Within r²SCAN, the (110) cubic Laves phase TbAl2 surface (terminated by half a layer of Al, with TbAl beneath) is found to have a surface energy of 1.4 J/m².

Within r²SCAN, a (001) slab of hafnium palladium indium antimonide (Hf2Pd2InSb) (space group I-42d) (terminated by 2 Pd, with Hf2InSb beneath) is found to have a work function of 3.9 eV.